formula; symmetry; system; method; remark; result
Mg–Xe pair (neutral atoms, isolated); -; lowest state found, repulsive part of V(R), classical collision of moving Xe with stationary Mg, lab-frame projectile energy; scalar-relativistic r2SCAN; not checked against measurements; "nuclear stopping cross section (at 640 eV) 715 eV Å²; nuclear stopping cross section (at 1921 eV) 1210 eV Å²; nuclear stopping cross section (at 6402 eV) 2010 eV Å²; nuclear stopping cross section (at 19206 eV) 2810 eV Å²"
bare Cu(111); -; RuO4 adsorbed, 0.88 nm² cell; r2SCAN+rVV10; -; "shortest distance from the molecule's O to the surface's Cu 1.97 Å; elongation of the molecule's most stretched Ru-O bond on adsorption 14 %; net Bader charge of the adsorbed molecule -1.94 e"
Au(111) (clean surface); -; ordered monolayer of the thiol C18H38S (R-SH → RS* + ½ H2, R = octadecyl), coverage 5.49 molecules nm⁻², 2 per surface cell; optB88-vdW on rev-vdW-DF2 geometries; "not checked against measurements; without the metal adatoms that real thiolates bind; without the herringbone reconstruction"; reaction energy per molecule (from the uncoated surface and the gas, negative if favourable) -2.49 eV
SiC; F-43m; Zr on Si's site at the extrinsic stacking fault on (111), charge 0; DFT (r2SCAN); -; "Bader charge of Zr (on the site nearest the fault plane) 2.06 e; distance from Zr to its nearest atom (on the site nearest the fault plane) 2.11 Å; Bader charge of Zr (far from the fault) 2.02 e; distance from Zr to its nearest atom (far from the fault) 2.106 Å; relaxation volume (far from the fault) 10.9 Å³"
amorphous 4:1:1 indium-gallium-zinc oxide; -; "O atom (bonded to 3 In and 1 Zn; to 2 In and 1 Zn without the defect; 3.82 Å from the defect) at an O vacancy holding one H (charge -1; as H on metal; the missing O was bonded to 3 In and 1 Zn; nearest metals Zn at 1.6 Å, In at 2.1 Å, In at 2.2 Å, In at 3.6 Å and In at 3.7 Å)"; DFT (r2SCAN); "not checked against measurements; a learned potential made the glass; it may ionize in a larger cell; metals trap two of the electrons, and in HSE06 such forms are almost never as stable as charge +1; includes a lasting rearrangement of the glass; without the cell's charged background, about 0.2 eV higher per unit of positive charge; with the core hole its sign may differ"; "initial-state O 1s binding-energy shift (relative to its element's mean in the defect-free film) -0.24 eV; initial-state O 1s binding-energy shift (relative to the same atom without the defect) 0.21 eV"
bare (110) face of tungsten; -; "reaction [C4H3N]H* + Hf(NMe2)4 → [C4H3N]Hf(NMe2)3* + HNMe2 (Hf(NMe2)4 = tetrakis(dimethylamido)hafnium) at a full inhibitor layer of pyrrole (bound by pyrrole → C4H4N* + ½ H2; 4.7 per nm²), simulation cell cross-section 1.48 nm²"; optB88-vdW//r2SCAN+rVV10; "not checked against measurements; an unconfirmed saddle"; "transition-state energy (relative to the separated reactants) 0.31 eV; activation barrier (from the adsorbed state) 1.58 eV"
gaseous Si(SiMe3)Cl2; -; name: dichloro(trimethylsilyl)silicon; ωB97X-D3(BJ); -; "Hirshfeld charge on the central Si atom 0.16 e; Hirshfeld charge on the trimethylsilyl ligand 0.11 e; Hirshfeld charge on each Cl atom -0.14 e; Hirshfeld spin population on the central Si atom 0.66; Hirshfeld spin population on the trimethylsilyl ligand 0.15; Hirshfeld spin population on each Cl atom 0.09"
amorphous In-Zn oxide (In:Zn = 1:2); -; "Zn atom (neighbours O at 2.02, 2.04, 2.07, 2.11 and 2.13 Å; nearest metal Zn at 2.81 Å; 3.73 Å from the defect) at interstitial H (charge 0; as H on metal; nearest metals Zn at 1.7 Å, In at 2.1 Å, In at 2.5 Å, Zn at 2.9 Å and Zn at 3.0 Å)"; LAK on r2SCAN geometries; "a learned potential made the glass; the structure isn't a minimum in HSE06; this form is never the stable one in HSE06"; "net s spin on the atom (in its PAW sphere) -0.002 electrons; net p spin on the atom (in its PAW sphere) -0.001 electrons; net d spin on the atom (in its PAW sphere) 0.010 electrons"
indium zinc oxide (amorphous, 1 In per 1 Zn); -; "O atom (bonded to 3 In and 1 Zn; 3.54 Å from the defect) at interstitial H (charge +1; as a hydroxyl; nearest metals Zn at 2.5 Å, In at 2.6 Å, In at 2.6 Å, Zn at 2.6 Å and Zn at 2.9 Å)"; DFT (r2SCAN); "not checked against measurements; a learned potential made the glass; includes a lasting rearrangement of the glass; without the cell's charged background, about 0.2 eV higher per unit of positive charge; with the core hole its sign may differ"; "initial-state O 1s binding-energy shift (relative to its element's mean in the defect-free film) -0.38 eV; initial-state O 1s binding-energy shift (relative to the same atom without the defect) -0.03 eV"
H-terminated Si(001)-(2×1) except at the reaction site; -; reaction H* + Cl* → HCl(g) (recombinative desorption) at the two atoms of one dimer (Si-H and Ge-Cl), periodic surface cell, 2.36 nm²; HSE06-D3(BJ)//r2SCAN+rVV10 with a ωB97M-V cluster correction; not checked against measurements; "reaction energy (to the separated products) 2.55 eV; reaction energy (to the adsorbed products, before desorption) 2.50 eV; desorption energy of the gaseous product 0.05 eV"
NO/NiSi(111), Ni/Si-terminated surface; -; cell cross-section 1.16 nm^2; r2SCAN+rVV10//rev-vdW-DF2; "not checked against measurements; the surface itself rearranges; at best metastable in rev-vdW-DF2; the program warned about an electronic state"; mean adsorption energy per adsorbate (negative if bound) (13.0 per nm²) -1.44 eV
gas-phase reaction ZrF3 → ZrF2 + F; -; -; a collision-limit estimate on PBE0-D3(BJ) with Lindemann falloff; "not checked against measurements; a ground state's spin is unsure"; log10 of an upper bound on the rate constant in s⁻¹ (300 °C, in 100 Pa of N2) -45.3